Simulation summary

r²SCAN run on tetragonal ScPt5Bi2 (No. 139) finished: shear modulus G = 29 GPa, tensile modulus = 72 GPa
r²SCAN run on Na4NiGe4O6 (F-43m) finished: shear modulus G = 13 GPa, tensile modulus = 37 GPa